[DFT-r2SCAN] RhAl (Pm-3m), free-standing 0.63 nm thick (110) film, 3 atomic layers, with 8 O atoms/nm² adsorbed in an ordered layer on the top face (remark: this method missed its lab check on elements' work functions): work function Φ averaged over both faces = 5.37 eV
[rev-vdW-DF2] NH2-covered Ni(111), surface cell area 0.85 nm² (remark: lies above a mixture of thinner and denser layers in rev-vdW-DF2): eΦ at an adsorbate coverage of 10.6 per nm² = 2.97 eV, q_Bader per adsorbate (average, 10.6 nm⁻²) = -0.41 e
[r²SCAN+rVV10] pseudomorphic copper on zinc (0001), 3 monolayers: Φ = 4.84 eV, min. distance, first deposited layer to substrate zinc atoms = 2.57 Å, mean Bader charge per first-layer atom = -0.04 e, top-layer spin magnetic moment per atom (Hirshfeld, absolute value) = 0.00 μB, d-band center of the topmost atomic layer (EF = 0) = -2.48 eV
[RPBE//r²SCAN+rVV10] rearranged form of bare C54-TiSi2(001), after adsorbing 3.8 Cl per nm², 1.57 nm² surface cell (remark: a rebuilt layer, which a real surface needn't reach): work function Φ = 5.31 eV, Φ(modified) − Φ(unmodified) = 1.01 eV
[rev-vdW-DF2] CH3O/PtSi(011), Si-terminated (axes b < a < c), surface cell area 1.58 nm²: eΦ at an adsorbate coverage of 0.6 per nm² = 4.88 eV, q_Bader per adsorbate (average, 0.6 nm⁻²) = -0.78 e, eΦ at an adsorbate coverage of 2.5 per nm² = 4.45 eV, q_Bader per adsorbate (average, 2.5 nm⁻²) = -0.79 e, eΦ at an adsorbate coverage of 3.8 per nm² = 4.22 eV, q_Bader per adsorbate (average, 3.8 nm⁻²) = -0.79 e
[r²SCAN+rVV10] pseudomorphic ruthenium on rhenium (0001), 1 ML: Φ = 4.53 eV, min. distance, first deposited layer to substrate rhenium atoms = 2.57 Å, mean Bader charge per first-layer atom = -0.20 e, top-layer spin magnetic moment per atom (Hirshfeld, absolute value) = 0.00 μB, d-band center of the topmost atomic layer (EF = 0) = -1.48 eV
[RPBE on rescaled r²SCAN geometries] AlRu (Pm-3m), freestanding [111]-oriented nanowire, 1.33 nm in diameter,, 54 atoms per unit cell, composition Al27Ru27 (remark: this method missed its lab check on elements' work functions): work function Φ = 4.47 eV
[RPBE on rescaled r²SCAN geometries] Ru (P63/mmc), unsupported 1.07-nm-thick nanosheet with (0001) faces, made, 5 layers of atoms, upper face decorated with ordered chlorine adatoms at an areal density of 7.9 nm⁻² (remark: this method missed its lab check on elements' work functions): work function Φ averaged over both faces = 4.86 eV
[DFT-r2SCAN] MoSi2 (I4/mmm), freestanding [001]-oriented nanowire, 0.44 nm in diameter,, 9 atoms per unit cell, composition Mo3Si6 (remark: this method missed its lab check on elements' work functions; partly reconstructed from the ideal cut; magnetic here, unlike the bulk, perhaps spuriously): work function Φ = 4.22 eV
[r²SCAN+rVV10] bare (100) face of TiN, full inhibitor layer of HCOOH (bound by HCOOH → CHO2* + ½ H2), lateral cell area 1.78 nm², 5.6 molecules per square nanometre (remark: its electronic state is in doubt): work function Φ = 3.49 eV
[PBEsol on rescaled r²SCAN geometries] Mo3Si (Pm-3n), unsupported 0.67-nm-thick nanosheet with (100) faces, made, 5-layer slab, Mo/Si-terminated on both sides (remark: this method missed its lab check on elements' work functions): work function Φ = 4.69 eV
[rev-vdW-DF2] adlayer of atomic Si on Si-terminated ZrSi2(021) (axes c < a < b), surface cell area 0.92 nm² (remark: lies above a mixture of thinner and denser layers in rev-vdW-DF2): eΦ at an adsorbate coverage of 4.4 per nm² = 5.00 eV, q_Bader per adsorbate (average, 4.4 nm⁻²) = -0.06 e, eΦ at an adsorbate coverage of 7.6 per nm² = 4.96 eV, q_Bader per adsorbate (average, 7.6 nm⁻²) = -0.11 e, eΦ at an adsorbate coverage of 8.7 per nm² = 5.01 eV, q_Bader per adsorbate (average, 8.7 nm⁻²) = -0.10 e
[r²SCAN+rVV10] W adatom on free-standing DV-graphene with 4 rim C atoms exchanged for O, adsorption configuration, supercell of 70 atoms excluding the adatom: adatom-side work function = 3.96 eV
[rev-vdW-DF2] CH3-covered Rh(111), surface cell area 1.01 nm² (remark: a forced packing, past saturation): eΦ at an adsorbate coverage of 10.9 per nm² = 4.52 eV, q_Bader per adsorbate (average, 10.9 nm⁻²) = -0.17 e, eΦ at an adsorbate coverage of 11.9 per nm² = 4.26 eV, q_Bader per adsorbate (average, 11.9 nm⁻²) = -0.16 e
[rev-vdW-DF2] an adlayer of atomic I on Al/Sc-terminated Al3Sc(111), 1.16 nm² cell: eΦ at an adsorbate coverage of 0.9 per nm² = 4.48 eV, q_Bader per adsorbate (average, 0.9 nm⁻²) = -0.63 e, eΦ at an adsorbate coverage of 1.7 per nm² = 4.50 eV, q_Bader per adsorbate (average, 1.7 nm⁻²) = -0.64 e, eΦ at an adsorbate coverage of 2.6 per nm² = 4.56 eV, q_Bader per adsorbate (average, 2.6 nm⁻²) = -0.63 e
[PBEsol on rescaled r²SCAN geometries] CoSi2 (Fm-3m), unsupported 0.71-nm-thick nanosheet with (100) faces, made, 5 atomic layers, Si-terminated on both sides, ordered O adlayer of 7.1 atoms/nm² on the top surface (remark: this method missed its lab check on elements' work functions): work function Φ averaged over both faces = 5.07 eV
[r²SCAN+rVV10] pseudomorphically strained Re thin film on an adsorbate-free MgO(100) substrate, 3 monolayers: Φ = 4.63 eV, min. distance, first deposited layer to substrate oxygen atoms = 2.18 Å, mean Bader charge per first-layer atom = -0.15 e, top-layer spin magnetic moment per atom (Hirshfeld, absolute value) = 0.00 μB, d-band center of the topmost atomic layer (EF = 0) = -0.89 eV
[rev-vdW-DF2//r²SCAN+rVV10] molybdenum (100) surface, bare before adsorption, with 2.5 × 10¹⁴ Cl atoms/cm² adsorbed, 0.79 nm² surface cell (remark: r2SCAN+rVV10 missed its lab check on level shifts; r2SCAN+rVV10's magnetism here may be an artefact): work function Φ = 4.80 eV, Φ(modified) − Φ(unmodified) = 0.44 eV
[rev-vdW-DF2] CH3 adlayer on the Al/Ni-terminated NiAl(110) surface, surface cell area 0.94 nm² (remark: a forced packing, past saturation): eΦ at an adsorbate coverage of 11.7 per nm² = 4.25 eV, q_Bader per adsorbate (average, 11.7 nm⁻²) = -0.60 e
[DFT-r2SCAN] Al3Ti (I4/mmm), free-standing 0.61 nm diameter [110] nanowire, D022 structure, 10 atoms per repeat, as Al7Ti3 (remark: this method missed its lab check on elements' work functions; magnetic here, unlike the bulk, perhaps spuriously): work function Φ = 4.01 eV
[r²SCAN+rVV10] pseudomorphic palladium on platinum (110), 2 monolayers (remark: the program warned about an electronic state; the slab's magnetism may be an artefact): Φ = 4.70 eV, min. distance, first deposited layer to substrate platinum atoms = 2.79 Å, mean Bader charge per first-layer atom = 0.07 e, top-layer spin magnetic moment per atom (Hirshfeld, absolute value) = 0.35 μB, d-band center of the topmost atomic layer (EF = 0) = -1.82 eV
[rev-vdW-DF2] layer of adsorbed SiCl on Ni/Si-terminated NiSi(010) (lattice parameters b < a < c), surface cell area 1.16 nm² (remark: the surface itself rearranges): eΦ at an adsorbate coverage of 10.4 per nm² = 5.58 eV, q_Bader per adsorbate (average, 10.4 nm⁻²) = 0.13 e
[r²SCAN+rVV10] one Pd adatom on unsupported graphene with a four-atom hole (a C and its three first neighbours) whose 6 dangling bonds are each passivated by one H, adsorption configuration, supercell of 74 atoms excluding the adatom: adatom-side work function = 4.21 eV
[rev-vdW-DF2//r²SCAN+rVV10] silver (111) surface, bare before adsorption, with 6.9 × 10¹⁴ I atoms/cm² adsorbed, 0.86 nm² surface cell (remark: a rebuilt layer, which a real surface needn't reach; r2SCAN+rVV10 missed its lab check on level shifts): work function Φ = 5.56 eV, Φ(modified) − Φ(unmodified) = 0.82 eV
[PBEsol on rescaled r²SCAN geometries] MoP (P-6m2), unsupported 1.12-nm-thick nanosheet with (10-10) faces, made, 8-atomic-layer slab, asymmetric termination, ordered Cl adsorption on the P-terminated top side at a coverage of 9.7 × 10¹⁴ atoms/cm² (remark: this method missed its lab check on elements' work functions): work function Φ averaged over both faces = 4.65 eV
[RPBE on rescaled r²SCAN geometries] Au (Fm-3m), unsupported 3.06-nm-thick nanosheet with (110) faces, made, 21-layer slab (remark: this method missed its lab check on elements' work functions): work function Φ = 4.80 eV
[rev-vdW-DF2] an adlayer of CH3 on Al/Ir-terminated IrAl(110), 1.02 nm² cell (remark: the surface itself rearranges; at best metastable in rev-vdW-DF2; a forced packing, past saturation): eΦ at an adsorbate coverage of 13.7 per nm² = 4.34 eV, q_Bader per adsorbate (average, 13.7 nm⁻²) = -0.39 e
[r²SCAN+rVV10] pseudomorphic nickel on silver (111), 1 ML: Φ = 4.88 eV, min. distance, first deposited layer to substrate silver atoms = 2.65 Å, mean Bader charge per first-layer atom = 0.05 e, top-layer spin magnetic moment per atom (Hirshfeld, absolute value) = 0.87 μB, d-band center of the topmost atomic layer (EF = 0) = -1.44 eV
[r²SCAN+rVV10] copper (110) surface, bare before adsorption, with 5.6 × 10¹⁴ I atoms/cm² adsorbed, 0.72 nm² surface cell (remark: this method missed its lab check on level shifts): work function Φ = 4.44 eV, Φ(modified) − Φ(unmodified) = -0.11 eV
[r²SCAN+rVV10] one Mn atom on free-standing monolayer 1T-TiS2 with one S vacancy in the upper face, where it lands from above, in a periodic sheet of 47 atoms: adatom-side work function = 5.02 eV
[r²SCAN+rVV10] Li adatom on free-standing DV-graphene with 4 rim C atoms exchanged for O, adsorption configuration, supercell of 70 atoms excluding the adatom: adatom-side work function = 3.59 eV
[rev-vdW-DF2] NH/IrSi(011), Si-terminated (axes b < a < c), surface cell area 1.57 nm² (remark: the surface itself rearranges): eΦ at an adsorbate coverage of 10.2 per nm² = 4.07 eV, q_Bader per adsorbate (average, 10.2 nm⁻²) = -1.17 e